{"compound": "monoclinic HfO₂", "space_group": "P2₁/c", "system": "nearest-neighbor Y(Hf)–Cuᵢ pair, charge +1, spin 1/2, about C1 symmetry, nucleus: Hf with 7 O at 2.05 to 2.23 Å and 1 Cu at 2.55 Å, 2.55 Å from the atom with the most spin", "method": "HSE06", "remark": "hardly checked against measurements for such a metal; the isotropic part lacks core polarization", "isotropic ¹⁷⁷Hf hyperfine coupling a [MHz]": -5.68, "axial ¹⁷⁷Hf hyperfine coupling b (A∥ = a + 2b) [MHz]": -0.30}